Calculated properties

1. methylated silica glass (SiCOH) with equal numbers of methyl groups and Si atoms (simulation cell Si22C22O33H66), reaction Si-O + H2S → Si-SH + H-O of one molecule with one Si-O bond, scission of a representative 1.61 Å bond, with 3 O and 1 C around the attacked silicon and 2 Si subtending 149° at the leaving oxygen: PBE0-D3(BJ) on r²SCAN+rVV10 geometries (remark: the glass is a bond-switching model) theoretical gap of the cell at Γ (before the molecule comes) 7.60 eV, theoretical gap of the cell at Γ (with the molecule beside it, before it reacts) 7.13 eV, theoretical gap of the cell at Γ (in the product) 7.19 eV
2. α-cristobalite SiO2(101) functionalized with 4.9 NH2 groups per square nanometer, reaction N-H* + MgCp2 → N-Mg(C5H5)* + CpH (first ligand exchange), 1.63 nm² supercell: rev-vdW-DF2//r²SCAN+rVV10 (remark: not checked against measurements; the surface is metastable, as it has a lower form) reaction energy (from the separated reactants to the separated products) -0.23 eV, reaction energy (from the separated reactants to the adsorbed products, before desorption) -0.46 eV, desorption energy of the gaseous product 0.22 eV
3. TS2 for cleavage of the Al–Sb bond of the AlSb model cluster AlCl2(H2O)-SbH2 by HBr in water, 3 further explicit waters, etchant at 1 mol/L, its parts already together, direct path with no adduct; at this point: Al-Br forms and Al-Sb breaks: ωB97M-V/SMD//B3LYP-D4 Al-Sb Wiberg bond order (bond to the leaving group) 0.56, intrinsic atomic orbital charge on the central Al 1.02 e, intrinsic atomic orbital charge on the leaving Sb 0.58 e, Al-Br Wiberg bond order (forming bond) 0.13
4. first intermediate in the aqueous cleavage of the Ti-O bond of TiF3-OTi(OH)3 (a cluster model of TiO2) by F⁻, 3 further explicit waters, etchant at 1 mol/L, a path on which the metal first binds the new group; at this point: with the bond whole and a new group other than water on the metal: ωB97M-V/SMD//B3LYP-D4 Ti-O Wiberg bond order (bond to the leaving group) 1.27
5. clean monoclinic HfO2(-111) surface, surface Hf atom (bonded to 6 O, and to C of the adsorbate; 1.4 Å below the adsorbate-free surface's top heavy atom) beside intact adsorbed Pt(MeCp)Me3, surface coverage 0.76 nm⁻²: PBEsol ΔSCF on r²SCAN+rVV10 geometries (remark: its lab check passed, but had no case like this; its calibration, in a metal, may not carry over; less sure for a transition metal in a compound) core-level Hf 4f7/2 binding energy (from the vacuum level of the adsorbate-free surface, calibrated to one measured line) 21.30 eV
6. HfO2/Si(001) stack, O atom (bonded to 3 Hf at 2.08 to 2.12 Å; 3.1 Å from the defect's centre; 2.4 Å into the amorphous HfO2 from the interface) at a Si dangling bond (backed by three Si) with added F (charge 0; 0.1 Å into the amorphous HfO2 from the interface) in a stack: r²SCAN ΔSCF on HSE06 geometries (remark: atoms' shifts narrowly missed their lab check; one small model of the interface) core-level O 1s binding-energy shift (relative to the same atom without the defect) -0.02 eV
7. an extra Ni atom in amorphous ZrSiO4, charge +3, mean over cells' lowest sites: r²SCAN (remark: this method missed its lab check; a learned potential made the glass; charge or spin leaves the guest in some cells; an electronic state is unsure) distance from Ni to its nearest atom 1.82 Å
8. amorphous multicomponent oxide with In, Ga and Zn cations in a mole ratio of 10:1:1, O atom (neighbours Ga at 1.88 Å (which has 4 O), In at 2.10 Å (6 O), In at 2.25 Å (5 O), Zn at 2.44 Å (5 O); 3.33 Å from the defect) at an O vacancy (charge +2; the missing O was bonded to 3 In and 1 Ga; nearest metals Ga at 2.0 Å, In at 2.3 Å, In at 2.4 Å, In at 2.9 Å and In at 3.5 Å), spectrum broadened by 1 eV, photon energies calibrated using the experimental ZnO peak: r²SCAN with a full core hole (remark: such values missed their lab check; a learned potential made the glass; includes a lasting rearrangement of the glass) onset of the O K-edge absorption (where the cross-section reaches 0.25 Mb) 531.75 eV, centroid of the O K-edge absorption (over 528 to 548 eV) 538.16 eV, peak energy of the O K-edge absorption (1st of 3 peaks) 533.7 eV, peak energy of the O K-edge absorption (2nd of 3 peaks) 535.0 eV, peak energy of the O K-edge absorption (3rd of 3 peaks) 537.4 eV
9. Si, S(Si)–Au(Si) complex, μ_tot(q = +1) = 2 μB, μ_tot(q = 0) = 1 μB: r²SCAN (remark: the spin is unsure; such values missed their lab check) relaxation energy (charge +1, from the geometry of charge 0) 0.14 eV, Huang Rhys factor (charge +1, from the geometry of charge 0) 9.2, effective phonon energy (charge +1, along the +1/0 configuration coordinate) 15 meV, relaxation energy (charge 0, from the geometry of charge +1) 0.11 eV, Huang Rhys factor (charge 0, from the geometry of charge +1) 7.3, effective phonon energy (charge 0, along the +1/0 configuration coordinate) 15 meV
10. amorphous multicomponent oxide with In, Ga and Zn cations in a mole ratio of 3:1:1, In atom (bonded to 5 O and 1 H; to 6 O without the defect; 1.99 Å from the defect) at an O vacancy holding two H (charge 0; as two H on metals; the missing O was bonded to 4 In; nearest metals In at 2.1 Å, In at 2.2 Å, In at 2.4 Å, In at 2.6 Å and In at 3.8 Å): LAK on r²SCAN geometries (remark: such values missed their lab check, which had only other elements; a learned potential made the glass; the structure isn't a minimum in HSE06) quadrupole coupling C_Q of ¹¹⁵In 137 MHz
11. polar orthorhombic (Pca21) HfO2 with Gd on 6.25% of the cation sites and compensating vacancies on 1.56% of the O sites, uniform switching through the tetragonal structure, (001) film, ε_biax = -3%, one quasirandom Hf30Gd2O63 cell: HSE06 on r²SCAN+rVV10 geometries (remark: not checked against measurements) switching barrier 65.5 meV per formula unit
12. isolated Ir atom adsorbed at the B-type ledge of Ag(111) (triangular microfacet geometry): transition-state theory on RPBE with r²SCAN+rVV10's prefactor (remark: the same calculation in r2SCAN+rVV10 missed its lab check on barriers; the adatom is metastable, as it's lower once it enters or rearranges the surface; functionals disagree on its spin) rate per path of hopping on the terrace (25 °C) 3.2e+10 s⁻¹
13. surface reaction SiCl3N(CH3)2* → N(CH3)2* + SiCl3* on tetragonal MoSi2(110) (Mo/Si termination): r²SCAN+rVV10//rev-vdW-DF2 (remark: not checked against measurements) reaction energy (each species adsorbed separately) -0.04 eV
14. oxidation by aqueous HO2⁻ of the Ge–Ge bond in germanium modeled as a Ge(GeH3)(OH)F–GeH3 cluster, extra explicit H2O: 3, etchant: 1 mol/L, reaction type: multistep oxidation: ωB97M-V/C-PCM//B3LYP-D4 (remark: this method missed its lab check; the change with temperature is unreliable; probably too high, as this functional overestimates saddles with a long O-O bond; ωB97M-V's barriers for Ge and SiGe are far above those from measured etch rates) log10 of the Eyring rate per bond in s⁻¹ (80 °C, 1 mol/L of etchant) 0.9
15. clean Au(111) single-crystal surface, ordered monolayer of the phosphonic acid C11H23O3P (R-PO(OH)2 → RPO3H* + ½ H2, R = undec-10-enyl), molecular coverage 4.58 nm⁻², 1 per periodic cell: rev-vdW-DF2 (remark: this kind of calculation missed its lab check; without the herringbone reconstruction) monolayer thickness (from the uncoated surface's top atom to the molecules', not counting H) 14.5 Å
16. elementary step AlH(CH3)Cl* → AlH(CH3)* + Cl* on the Al/Cu-terminated η2-CuAl(001) surface, with cell axes ordered b < c < a: harmonic transition-state theory on r²SCAN+rVV10//rev-vdW-DF2 (remark: the same calculation in rev-vdW-DF2 missed its lab check on barriers) log10 of the forward rate constant in s⁻¹ (200 °C) 6.6, log10 of the forward rate constant in s⁻¹ (300 °C) 7.7, log10 of the forward rate constant in s⁻¹ (400 °C) 8.5, log10 of the backward rate constant in s⁻¹ (300 °C, per site at unit coverages) 8.5, log10 of the reaction probability per collision from the gas (300 °C) 0.0